DFT results

host Al-O bond close to the interface of an amorphous Al<sub>2</sub>O<sub>3</sub> film on amorphous InGaZn<sub>4</sub>O<sub>7</sub> (2.9 Å into the amorphous Al2O3 from interface 1, total charge 0, reaction: Al-O + H2 → Al-H + H-O) was studied in HISS (remark: one path at one site in one model; not checked against measurements), where its reverse barrier equals 0.18 eV. Within rev-vdW-DF2, an adlayer of AlCl on Mo(110) (1.12 nm² cell) is found to have a φ (coverage 13.4 nm⁻²) of 5.02 eV and an average net Bader charge on each adsorbate at 13.4 nm^-2 of 0.33 e. Within ωB97X-D3(BJ), gaseous Y(EtCp)2⁻ (singlet, anion of: bis(ethylcyclopentadienyl)yttrium) is found to have a Hirshfeld charge of the yttrium atom of -0.05 e, a least positive Hirshfeld charge on one ethylcyclopentadienyl ligand of -0.48 e and a most positive Hirshfeld charge on one ethylcyclopentadienyl ligand of -0.47 e. An In atom (neighbours O at 2.09, 2.17, 2.21 and 2.26 Å; nearest metal Zn at 3.01 Å; 2.01 Å from the defect) with the most spin in its sphere at an O vacancy (charge +1; the missing O was bonded to 2 In and 1 Zn; nearest metals In at 2.0 Å, Zn at 2.1 Å, In at 2.2 Å, In at 3.1 Å and In at 3.3 Å) in amorphous In-Zn-O with In:Zn = 1:1 was studied in r2SCAN meta-GGA (remark: a learned potential made the glass; it may ionize in a larger cell; this form is never the stable one in HSE06), where its integrated s spin density within the atom's PAW sphere equals 0.105 electrons, its atomic p spin population (PAW sphere) equals 0.081 electrons and its atomic d spin population ρ<sub>d</sub> within the PAW radius equals 0.002 electrons. Within DFT-LDA, zinc blende AlN doped with 25% Nd on the cation sites (fully relaxed Al<sub>36</sub>Nd<sub>12</sub>N<sub>48</sub> supercell, one special quasi-random structure) (remark: the same calculation in HSE06 missed its lab check; 4f levels left out) is found to have a calculated E<sub>g</sub> (counting any defect levels) of 2.43 eV. Within HSE06-D3//r2SCAN+rVV10, SF6 adsorbed on Si(100)-(2×1), with one H on each dimer atom (coverage 0.85 per nm², intact) (remark: not checked against measurements; at best metastable, as a reacted form is lower in r2SCAN+rVV10) is found to have an E<sub>slab</sub>+ads − E<sub>slab</sub> − E<sub>ads</sub>,free of -0.23 eV. Within LAK, SnNi<sub>2</sub>P (Pnma, orthorhombic) (relaxed using the r2SCAN functional, b the shortest axis and a the longest) is found to have a mean Fermi velocity v<sub>F</sub> of 6.44 ×10⁵ m/s. Within optB88-vdW//rev-vdW-DF2, MoOBr on Si-terminated tetragonal MoSi<sub>2</sub>(112) (remark: the same calculation in rev-vdW-DF2 missed its lab check on binding energies) is found to have an adsorption free energy in the harmonic approximation at 200 °C and 10 Pa of -4.17 eV, an adsorption free energy in the harmonic approximation at 300 °C and 10 Pa of -3.87 eV and an adsorption free energy in the harmonic approximation at 400 °C and 10 Pa of -3.58 eV. An Au atom occupying a C lattice site (Au<sub>C</sub>) in 4H-SiC (lattice site of multiplicity 2 and Wyckoff letter b, bonded to 4 Si, bond lengths averaging 1.88 Å) was studied in r2SCAN meta-GGA (remark: this charge state isn't settled), where its d<sub>NN</sub>(Au–Si) at q = +1 equals 2.23 angstrom, its displacement of Au from the lattice site in charge state +1 equals 0.18 angstrom, its d<sub>NN</sub>(Au–Si) at q = -1 equals 2.21 angstrom and its displacement of Au from the lattice site in charge state -1 equals 0.11 angstrom. Within rev-vdW-DF2//r2SCAN+rVV10, the reaction SiH4(g) → SiH3* + H* (dissociative adsorption) at the two atoms of one dimer (bare Si and bare Si) on bare Si(001)-2×1 surface with one Ga atom occupying the closest equivalent top-layer position that has no bond to the site (2.36 nm² surface cell) (remark: not checked against measurements) is found to have a reactant adsorption energy (negative if bound) of -0.39 eV and an energy of the product relative to the separated reactants of -2.05 eV. (cyclopentadienyl)tris(dimethylamido)hafnium adsorbed on a full inhibitor layer of pyridine (bound by pyridine → C5H4N* + ½ H2; 4.7 per nm²), less one molecule per cell, on clean W(110) surface (1.48 nm² surface unit cell, gas-phase pressure of 10 Pa) was studied in transition-state theory on r2SCAN+rVV10 (remark: not checked against measurements; with estimated vibrations), where its log10 θ<sub>mol</sub>,eq (fractional, non-reactive) at 250 °C equals -5.2. the dissociative attachment process e + GaF(NH<sub>2</sub>) → F⁻ + Ga(NH<sub>2</sub>) in the gas phase was studied in PBE0-D3(BJ)//ωB97X-D3(BJ) (remark: not checked against measurements), where its 0 K thermochemical limit for the reaction equals 0.25 eV.